| Compound | Space group | System | Method | Result |
|---|---|---|---|---|
| Ti2VCN2 | I4mm | neutral N vacancy (next to 5 Ti and 1 V), 30-atom cell | vdW-DF2 | density of states within about 0.4 eV of the Fermi level 0.548 states/eV per atom |
| Ga$_{10}$La$_2$Ni | I4/mmm | neutral $\mathrm{V_{Ga}}$ (site 3 of 4), 26-atom supercell | mTASK | density of states within about 0.4 eV of the Fermi level 0.248 states/eV per atom |
| BaAgAlGa2 | C2 | - | BEEF-vdW | density of states within about 0.4 eV of the Fermi level 0.420 states/eV per atom |
| GaMnPd$_2$ | P4/mmm | neutral $\mathrm{Pd_{Mn}}$, 32-atom supercell | BEEF-vdW | density of states within about 0.4 eV of the Fermi level 0.447 states/eV per atom; spin polarisation near the Fermi level -55.86 %; net spin moment of the cell 30.46 μB; largest spin moment on one atom 3.899 μB |
| Al$_7$SiSr$_2$ | P-4m2 | neutral $\mathrm{V_{Al}}$ (site 4 of 5), 40-atom supercell | r2SCAN+D4 | density of states within about 0.4 eV of the Fermi level 0.283 states/eV per atom |
| Mn5Si3-type Si$_3$Y$_5$ | - | - | HSE06 | density of states within about 0.4 eV of the Fermi level 0.436 states/eV per atom |
| YNi3Zn2 | Cmmm | - | TM | density of states within about 0.4 eV of the Fermi level 0.626 states/eV per atom |
| CHf$_6$N$_5$ | P2/m | neutral $\mathrm{O_{i}}$, 24-atom supercell | HSE06 | density of states within about 0.4 eV of the Fermi level 0.154 states/eV per atom |